{"compound": "MgAl4 (010) surface", "space_group": "P-1", "system": "18.8-Å-thick slab", "method": "PBE+D2", "remark": "doubtful: it includes the strain energy of another functional's geometry", "surface energy per unit area [J/m^2]": 1.14}
{"compound": "strontiofluorite (strontium fluoride)", "system": "(111) facet, 10.1-Å-thick slab", "method": "rev-vdW-DF2", "remark": "doubtful: it includes the strain energy of another functional's geometry", "surface energy per unit area [J/m^2]": 0.48, "lab value": "surface energy 0.356 J/m² (single crystal, (111) face, cleavage)"}
{"compound": "wurtzite indium antimonide (10-10) surface", "space_group": "P63mc", "system": "8.1-Å-thick slab", "method": "MACE-MPA-0 (machine-learned potential)", "surface energy per unit area [J/m^2]": 0.36}
{"compound": "rhombohedral nickel subsulfide (10-11) surface", "system": "4.1-Å-thick slab", "method": "DFT-PBE", "surface energy per unit area [J/m^2]": 0.72}
{"compound": "A-type europium(III) oxide (0001) surface", "system": "11.9-Å-thick slab", "method": "DFT-PBE", "surface energy per unit area [J/m^2]": 0.63}
{"compound": "NbW2Mo", "space_group": "Imm2", "system": "(010) surface, 9.1 Å film", "method": "DFT-PBE", "surface energy per unit area [J/m^2]": 2.89}
{"compound": "β-pentalithium aluminate (010) surface", "system": "6.4-Å-thick slab", "method": "PET-MAD-S 1.6+D3(BJ) (machine-learned potential)", "surface energy per unit area [J/m^2]": 1.41}
{"compound": "barium monosilicide (BaSi)", "space_group": "Cmcm", "system": "(001) facet, 6.1-Å-thick slab", "method": "DFT-PBE", "remark": "doubtful: it includes the strain energy of another functional's geometry", "surface energy per unit area [J/m^2]": 0.56}
{"compound": "AlSb", "space_group": "F-43m", "system": "(110) surface, 4.4 Å film", "method": "TPSS", "remark": "doubtful: it includes the strain energy of another functional's geometry", "surface energy per unit area [J/m^2]": 0.46}
{"compound": "In2GaSb3 (010) surface", "space_group": "Imm2", "system": "20.3-Å-thick slab", "method": "DFT-PBEsol", "surface energy per unit area [J/m^2]": 0.47}
{"compound": "ZrTiSi2 (010) surface", "space_group": "Pmc21", "system": "5.1-Å-thick slab", "method": "PET-MAD-S 1.6 (machine-learned potential)", "surface energy per unit area [J/m^2]": 2.36}
{"compound": "rock-salt zinc oxide (001) surface", "space_group": "Fm-3m", "system": "6.5-Å-thick slab", "method": "DFT (LDA)", "remark": "doubtful: it includes the strain energy of another functional's geometry", "surface energy per unit area [J/m^2]": 1.05}
{"compound": "TiVN2 (110) surface", "space_group": "P4/mmm", "system": "8.3-Å-thick slab", "method": "PET-OMat-S (machine-learned potential)", "surface energy per unit area [J/m^2]": 0.87}
{"compound": "VFe", "space_group": "Pm-3m", "system": "(110) surface, 10.2 Å film", "method": "PET-OMat-S (machine-learned potential)", "surface energy per unit area [J/m^2]": 2.39}
{"compound": "Si2CGe (100) surface", "space_group": "Pmn21", "system": "5.0-Å-thick slab", "method": "DFT-PBEsol", "surface energy per unit area [J/m^2]": 1.39}
{"compound": "dimanganese antimonide (Mn2Sb)", "space_group": "P4/nmm", "system": "(100) facet, 3.9-Å-thick slab", "method": "DFT-PBEsol", "remark": "not the ground state", "surface energy per unit area [J/m^2]": 1.32}